{"compound": "CsAg₂Se₂O₆", "space_group": "P1̄, No. 2", "method": "r2SCAN", "average electron effective mass [mₑ]": 6.50}
{"compound": "TiAu8Zn2", "space_group": "C2/m", "method": "r2SCAN", "ρλ along the worst axis [×10⁻¹⁶ Ω m²]": 28.1}
{"compound": "AgRh₂Ba₆", "space_group": "P3̄1m, No. 162", "method": "r2SCAN", "EFG V_zz (Ba) [×10²¹ V/m²]": 5.12, "η_Q(Ba)": 0.95, "magnitude of C_Q(Ba) [MHz]": 29.2, "highest zero-field quadrupole resonance frequency of the Ba nuclei [MHz]": 16.6, "EFG V_zz (Rh) [×10²¹ V/m²]": -1.60, "η_Q(Rh)": 0.00}
{"compound": "Pu₂AsS", "space_group": "R3̄m, No. 166", "method": "r2SCAN", "unscreened free-carrier plasma energy ħω_p [eV]": 1.01, "minimum Drude plasma frequency over polarization directions [eV]": 0.16, "lowest plasmon energy [eV]": 13.49, "absorptance averaged over the solar spectrum in the opaque limit [%]": 58, "visible light transmission (VLT) through a 10 nm film [%]": 45, "spectral extent of optical hyperbolicity [eV]": 0.00}
{"compound": "Ti₂LaCaO₆", "space_group": "Pc, No. 7", "method": "r2SCAN+U", "hull distance [meV/atom]": 0.0, "crystallographic density D_x [g/cm3]": 5.18}
{"compound": "CaS₂O₃·6H₂O", "space_group": "P1̄, No. 2", "method": "r2SCAN+rVV10", "bulk modulus divided by modulus of rigidity": 2.16, "v_l [km s⁻¹]": 5.27, "shear wave velocity [km s⁻¹]": 2.82, "mean acoustic wave velocity [km s⁻¹]": 3.15, "Debye temperature (Θ_D) [K]": 449, "minimum lattice contribution to the thermal conductivity [W m⁻¹ K⁻¹]": 1.4}
{"compound": "Ga₃Cu₂La", "space_group": "P6/mmm, No. 191", "method": "r2SCAN", "free-carrier plasma frequency [eV]": 5.11, "root-mean-square Fermi velocity [×10⁵ m/s]": 7.77, "ρλ [×10⁻¹⁶ Ω m²]": 15.0, "minimum plasma frequency [eV]": 4.91, "ħω_p (max) [eV]": 5.21, "electrical resistivity times electron mean free path (ρ·λ) for transport along the best axis [×10⁻¹⁶ Ω m²]": 14.3}
{"compound": "Ge₃SeS₂", "space_group": "P2₁/m, No. 11", "method": "r2SCAN+rVV10", "m*_DOS (electrons) [mₑ]": 0.41, "conduction band effective density of states N_c at room temperature [cm^-3]": 6.6e+18, "energy offset of the second conduction band from the first [eV]": 0.29, "hole eff. mass [mₑ]": 0.75, "valence-band density-of-states effective mass [mₑ]": 1.0, "valence band effective density of states N_v at room temperature [cm^-3]": 2.5e+19}